First-principles data

Within GGA-PBEsol, a single W adatom on the Ta_0.75Ti_0.25 top layer of Ta(110) (remark: the same calculation in r2SCAN+rVV10 missed its lab check on metal adatoms; the added element's arrangement is assumed) is found to have an E_ads (vs. isolated atom, negative = bound) of -7.273 eV.

A scandium atom occupying a silicon lattice site complexed with a scandium atom occupying a silicon lattice site in 4H-SiC (4H polytype, charge -1, spin 1/2, on the quasi-cubic site of Si and the quasi-cubic site of Si, about C1 symmetry, nucleus: Sc with 4 C at 2.09 to 2.14 Å, part of the defect, 2.09 Å from the atom with the most spin) was studied in DD-PBE0 on HSE06 geometries (remark: not checked against measurements), where its nuclear quadrupole coupling constant of ⁴⁵Sc equals -12.3 MHz.

Within r²SCAN on HSE06 geometries, substitutional aluminum complexed with substitutional boron in C (Fd-3m, cubic) (charge +1, spin 1/2, about Cs symmetry, nucleus: C with 4 C at 1.53 to 1.55 Å, 2.37 Å from the atom with the most spin) (remark: probably depends on the cell's size) is found to have a ∫(ρ↑ − ρ↓) dV over the atom's Voronoi cell of 0.027 electrons.

N2H4* dissociation to 2 NH2* on Mo(321) pre-covered with 6.3 I atoms/nm² (surface cell area 1.11 nm²) was studied in rev-vdW-DF2 (remark: the barrier may be too high, as the path starts above the reactants' lowest state), where its transition-state N–N bond length for the bond being broken equals 1.86 Å, its imaginary frequency of the transition state (magnitude, rigid slab) equals 548 cm⁻¹, its total net Bader charge of the adsorbed species in the TS geometry equals -0.26 e and its ZPE difference between transition state and initial state equals -0.11 eV.

Within DD-PBE0 on HSE06 geometries, a selenium atom occupying an oxygen lattice site in baddeleyite-type HfO2 (charge -1, spin 1/2, on the O site with 3 Hf at a mean 2.08 Å, about C1 symmetry, nucleus: Hf with 6 O at 2.13 to 2.25 Å and 1 Se at 2.47 Å, with the most spin) is found to have a ∫(ρ↑ − ρ↓) dV over the atom's Voronoi cell of 0.335 electrons.

Within rev-vdW-DF2, an ordered monolayer of C6H6O (R-OH → RO* + H*, R = phenyl, H* on a surface anion) on uncoated wurtzite-phase ZnO (10-10) (2.98 molecules per square nanometre, with 1 in the computational cell) (remark: not checked against measurements) is found to have a per-molecule reaction energy ΔEr (from the uncoated surface and gaseous reactant, ΔEr < 0 favorable) of -2.12 eV and an area-normalised energy of reaction between the uncoated substrate and the vapour (negative when exothermic) of -6.3 eV/nm².

Within PBEsol on HSE06 geometries, interstitial W in zinc-blende GaAs (F-43m) (charge +2, spin 1, about C3v symmetry, nucleus: As with 4 Ga at 2.38 to 2.47 Å, 5.07 Å from the atom with the most spin, mean of 3 alike) (remark: the isotropic part lacks core polarization; in a test radical the isotropic part was over 25% off the all-electron value) is found to have an isotropic hyperfine coupling to arsenic-75 of 15.1 MHz and a ⁷⁵As anisotropic HFCC (A∥ − A_iso)/2 of 4.54 MHz.

Within r²SCAN with a full core hole, a hydroxyl's O at interstitial H (charge +1) in amorphous GaZnO_x (Ga/Zn = 2/1) (remark: such values missed their lab check; a learned potential made the glass; some sites include a lasting rearrangement of the glass) is found to have an average O K-edge XAS onset for the 8 atoms with 1 Ga and 2 Zn nearest neighbors (σ_abs = 0.25 Mb, 1 eV broadening, calibrated against the measured peak of ZnO) of 534.18 eV, a centroid of the O K-edge X-ray absorption spectrum between 528 and 548 eV, broadened by 1 eV, aligned to the experimental peak of ZnO and averaged over 32 sites of 539.68 eV, a normalized first moment of the O K-edge XAS over 528–548 eV (1 eV broadening, energy axis aligned to the experimental ZnO peak, lowest of 32 sites) of 539.22 eV, a highest O K-edge XAS centroid among 32 sites (528–548 eV window, 1 eV broadening, aligned to the experimental peak of ZnO) of 540.18 eV, a 1σ spread of the O K-edge absorption centroid over 32 sites of 0.26 eV and an E_centroid (O K-edge XAS, 528–548 eV, 1 eV broadening, calibrated to expt. ZnO peak, avg. of the 12 sites bonded to 2 Ga) of 539.77 eV.

Dissolved Sb in Nb2N (P-31m) (rich limits set by the pure elements or spontaneous vacancies, ignoring other compounds) was studied in r²SCAN (remark: not checked against measurements; a lower, disordered structure isn't counted; this route is in doubt), where its activation energy for interstitial diffusion at equilibrium under Nb-rich conditions, referenced to the most stable site equals 5.03 eV and its activation energy for interstitial diffusion at equilibrium under N-rich conditions, referenced to the most stable site equals 6.61 eV.

Within LAK on r²SCAN geometries, an O atom (bonded to 2 Ga and 1 Zn; 3.03 Å from the defect) at interstitial H (charge -1; as H on metal; nearest metals Zn at 1.6 Å, Zn at 1.6 Å, Ga at 2.7 Å, Ga at 3.0 Å and Ga at 3.4 Å) in amorphous GaZnO_x (Ga/Zn = 1/1) (remark: such values missed their lab check; a learned potential made the glass; usually not the lowest form at this charge; includes a lasting rearrangement of the glass) is found to have a ¹⁷O NMR quadrupolar coupling parameter C_Q of 4.80 MHz.

Within transition-state theory with Eckart tunneling on PBE0-D3(BJ)//ωB97X-D3(BJ), the gas-phase reaction MoH2Cp2 + Si(CH3)(OSiH3)3 → MoH2(CH3)Cp + Si(OSiH3)3(cyclo[CHCHCHCHCH]) (second reactant: a molecular model of a methyl; surface modeled: a low-k organosilicate) (remark: not checked against measurements) is found to have a log10 of the high-pressure-limit rate constant (cm³ molecule⁻¹ s⁻¹) at 100 °C of -61.4, a log10 of the high-pressure-limit rate constant (cm³ molecule⁻¹ s⁻¹) at 200 °C of -51.9, a log10 of the high-pressure-limit rate constant (cm³ molecule⁻¹ s⁻¹) at 300 °C of -45.7 and a log10 of the high-pressure-limit rate constant (cm³ molecule⁻¹ s⁻¹) at 400 °C of -41.4.

Within ωB97M-V//ωB97X-D3(BJ), gaseous VO(OEt)3 (name: triethoxooxovanadium) (remark: not checked against measurements) is found to have a vertical IP of 9.83 eV, an adiabatic ionization energy of 9.21 eV, an electron affinity (vertical) of 0.54 eV, an AEA of 1.64 eV and an E(neutral) − E(anion) at the anion's equilibrium geometry of 2.67 eV.